[r2SCAN-D4//PBE0-D3(BJ)] gas-phase reaction Ti(NMe2)3(NiPr2) → Ti(NMe2)3 + NiPr2 (remark: not checked against measurements): bond dissociation enthalpy at 298 K = 317.8 kJ/mol
[ωB97M(2)//PBE0-D3(BJ)] gas-phase reaction BCl2(NiPr2) → BCl2 + NiPr2 (remark: not checked against measurements): bond dissociation enthalpy at 298 K = 515.6 kJ/mol
[PBE0-D3(BJ)] gas-phase reaction Zr(NMe2)3(acac) → Zr(NMe2)2(acac) + NMe2, acac: acetylacetonato (remark: not checked against measurements): bond dissociation enthalpy at 298 K = 278.4 kJ/mol, reaction entropy at 298 K and 1 bar = 201 J/(mol K)
[r2SCAN-D4//PBE0-D3(BJ)] gas-phase reaction Ni(CO)3(py) → Ni(CO)2(py) + CO, py: pyridine (remark: this method missed its lab check): bond dissociation enthalpy at 298 K = 132.4 kJ/mol
[ωB97M-V//PBE0-D3(BJ)] gas-phase reaction IrCp(CO)(PMe3) → IrCp(PMe3) + CO (remark: not checked against measurements): bond dissociation enthalpy at 298 K = 287.5 kJ/mol, Gibbs energy of reaction at 298 K and 1 bar = 238 kJ/mol, Gibbs energy of reaction at 500 K and 1 bar = 204 kJ/mol, Gibbs energy of reaction at 700 K and 1 bar = 170 kJ/mol
[ωB97M-V//PBE0-D3(BJ)] the gas-phase reaction MoO2(iPr-amd)2 → MoO2(iPr-amd) + iPr-amd, iPr-amd: N,N'-diisopropylacetamidinato (remark: not checked against measurements): bond dissociation enthalpy at 298 K = 277.6 kJ/mol, Gibbs energy of reaction at 298 K and 1 bar = 202 kJ/mol, Gibbs energy of reaction at 500 K and 1 bar = 151 kJ/mol, Gibbs energy of reaction at 700 K and 1 bar = 100 kJ/mol
[ωB97M(2)//PBE0-D3(BJ)] the gas-phase reaction AsH2(nPr) → AsH2 + nPr: bond dissociation enthalpy at 298 K = 264.0 kJ/mol
[ωB97M(2)//PBE0-D3(BJ)] gas-phase reaction HfCl2(OiPr)2 → HfCl2(OiPr) + OiPr (remark: not checked against measurements): bond dissociation enthalpy at 298 K = 518.5 kJ/mol
[CCSD(T)//PBE0-D3(BJ)] gas-phase reaction Ge(NMe2)3 → Ge(NMe2)2 + NMe2 (remark: not checked against measurements): bond dissociation enthalpy at 298 K = 100.3 kJ/mol
[CCSD(T)//PBE0-D3(BJ)] gas-phase reaction Cd(NH2)2 → Cd(NH2) + NH2 (remark: not checked against measurements): bond dissociation enthalpy at 298 K = 289.7 kJ/mol
[CCSD(T)//PBE0-D3(BJ)] the gas-phase reaction Ga(SH)3 → Ga(SH)2 + SH (remark: not checked against measurements): bond dissociation enthalpy at 298 K = 340.2 kJ/mol
[PBE0-D3(BJ)] the gas-phase reaction TiH3 → TiH2 + H (remark: not checked against measurements): bond dissociation enthalpy at 298 K = 237.2 kJ/mol, reaction entropy at 298 K and 1 bar = 109 J/(mol K)
[ωB97M-V//PBE0-D3(BJ)] gas-phase reaction VOCl3 → VOCl2 + Cl: bond dissociation enthalpy at 298 K = 294.8 kJ/mol, Gibbs energy of reaction at 298 K and 1 bar = 250 kJ/mol, Gibbs energy of reaction at 500 K and 1 bar = 220 kJ/mol, Gibbs energy of reaction at 700 K and 1 bar = 191 kJ/mol
[r2SCAN-D4//PBE0-D3(BJ)] gas-phase reaction Pd(allyl)(hfac) → Pd(hfac) + allyl, hfac: hexafluoroacetylacetonato (remark: not checked against measurements): bond dissociation enthalpy at 298 K = 297.8 kJ/mol
[r2SCAN-D4//PBE0-D3(BJ)] gas-phase reaction Cu(hfac)2(PMe3) → Cu(hfac)2 + PMe3, hfac: hexafluoroacetylacetonato (remark: this method missed its lab check): bond dissociation enthalpy at 298 K = 92.2 kJ/mol
[r2SCAN-D4//PBE0-D3(BJ)] gas-phase reaction Ru(CO)4(CNMe) → Ru(CO)4 + CNMe, CNMe: methyl isocyanide (remark: this method missed its lab check): bond dissociation enthalpy at 298 K = 172.2 kJ/mol